{"formula": "sinoite (disilicon dinitride oxide)", "case": "substitutional H impurity at the N site (H(N)), with the pure elements as reservoirs", "xc": "r²SCAN with HSE06 band edges", "remark": "not checked against measurements", "E_form (EF at midgap) [eV]": 5.18, "stable charge state q at midgap EF [e]": 0.00}
{"formula": "bixbyite indium(III) oxide", "sg": "Ia-3, #206", "case": "substitutional Si impurity at the O site (Si(O)), with the pure elements as reservoirs", "xc": "rev-vdW-DF2 with HSE06 band edges", "remark": "an unsure finite-size correction; not checked against measurements", "E_form (EF at midgap) [eV]": -1.16, "stable charge state q at midgap EF [e]": 6}
{"formula": "triclinic HZO", "sg": "P-1, #2", "case": "substitutional Y impurity at the Hf site (Y(Hf)), an ordered alloy, with the pure elements as reservoirs", "xc": "r²SCAN with HSE06 band edges", "remark": "not checked against measurements", "E_form (EF at midgap) [eV]": 0.96, "stable charge state q at midgap EF [e]": -1}
{"formula": "alpha-stannous oxide", "sg": "P4/nmm, #129", "case": "interstitial Mg (Mg(i)), with the pure elements as reservoirs", "xc": "rev-vdW-DF2 with HSE06 band edges", "remark": "an unsure finite-size correction; a lower state may be missing; not checked against measurements", "E_form (EF at midgap) [eV]": 1.13, "stable charge state q at midgap EF [e]": 2}
{"formula": "alpha-aluminum oxide", "case": "interstitial Zn (Zn(i)), in the growth that favours it most, with chemical potentials relative to the elements of 0 eV for Zn", "xc": "r²SCAN with HSE06 band edges", "remark": "a lower state may be missing; not checked against measurements", "E_form (EF at midgap) [eV]": 5.27}
{"formula": "rutile germania", "sg": "P42/mnm, #136", "case": "substitutional B impurity at the O site (B(O)), with the pure elements as reservoirs", "xc": "r²SCAN with HSE06 band edges", "remark": "an unsure finite-size correction; not checked against measurements", "E_form (EF at midgap) [eV]": 3.63, "stable charge state q at midgap EF [e]": 4}
{"formula": "ScAl7N8", "sg": "Cm", "case": "P on Al's site, an ordered alloy, on the 2a site with 4 N neighbours at a mean 1.91 Å, with the pure elements as reservoirs", "xc": "rev-vdW-DF2 with HSE06 band edges", "remark": "not checked against measurements", "E_form (EF at midgap) [eV]": 3.07, "stable charge state q at midgap EF [e]": 2}
{"formula": "In3AlAs4", "sg": "P-43m", "case": "interstitial Mg, an ordered alloy, with the pure elements as reservoirs", "xc": "r²SCAN+rVV10 with HSE06 band edges", "remark": "a lower state may be missing; not checked against measurements", "E_form (EF at midgap) [eV]": -0.04, "stable charge state q at midgap EF [e]": 2}
{"formula": "zinc-blende aluminium phosphide", "sg": "F-43m, #216", "case": "interstitial Cl (Cl(i)), with the pure elements as reservoirs", "xc": "r²SCAN with HSE06 band edges", "remark": "a lower state may be missing; not checked against measurements", "E_form (EF at midgap) [eV]": 1.72, "stable charge state q at midgap EF [e]": 1}
{"formula": "cubic diamond (carbon)", "case": "substitutional Ir impurity (Ir(C)), with the pure elements as reservoirs", "xc": "rev-vdW-DF2 with HSE06 band edges", "remark": "not converged with the cell's size; not checked against measurements", "E_form (EF at midgap) [eV]": 11.21, "stable charge state q at midgap EF [e]": 1}
{"formula": "monoclinic YAl3N4", "sg": "Cm, #8", "case": "substitutional P impurity at the Al site (P(Al)), an ordered alloy, on the 2a site with 4 N neighbours at a mean 1.96 Å, with the pure elements as reservoirs", "xc": "rev-vdW-DF2 with HSE06 band edges", "remark": "not checked against measurements", "E_form (EF at midgap) [eV]": 2.27, "stable charge state q at midgap EF [e]": 2}
{"formula": "germanium", "case": "substitutional Be impurity (Be(Ge)), with the pure elements as reservoirs", "xc": "rev-vdW-DF2 with HSE06 band edges", "remark": "an unsure finite-size correction; not checked against measurements", "E_form (EF at midgap) [eV]": 0.22, "stable charge state q at midgap EF [e]": -2}
{"formula": "2H-tungsten diselenide", "case": "substitutional Mo impurity at the W site (Mo(W)), with the pure elements as reservoirs", "xc": "r²SCAN+rVV10 with HSE06 band edges", "remark": "not checked against measurements", "E_form (EF at midgap) [eV]": -0.44, "stable charge state q at midgap EF [e]": 0.00}
{"formula": "aluminum nitride", "case": "substitutional Zn impurity at the Al site (Zn(Al)), with the pure elements as reservoirs", "xc": "r²SCAN with HSE06 band edges", "remark": "not checked against measurements", "E_form (EF at midgap) [eV]": 3.28, "stable charge state q at midgap EF [e]": -1}
{"formula": "tetragonal PTO", "case": "substitutional Sn impurity at the Pb site (Sn(Pb)), with the pure elements as reservoirs", "xc": "rev-vdW-DF2 with HSE06 band edges", "remark": "not checked against measurements", "E_form (EF at midgap) [eV]": 0.05, "stable charge state q at midgap EF [e]": 0.00}
{"formula": "rhombohedral indium gallium zinc oxide", "sg": "R3m, #160", "case": "substitutional Ce impurity at the In site (Ce(In)), with the pure elements as reservoirs", "xc": "hybrid DFT (HSE06)", "remark": "a hybrid suits this metal reservoir poorly; not checked against measurements", "E_form (EF at midgap) [eV]": -5.92, "stable charge state q at midgap EF [e]": 1, "charge-state +1 formation energy (EF at the VB maximum) [eV]": -7.44, "charge-state 0 formation energy (EF at the VB maximum) [eV]": -4.74}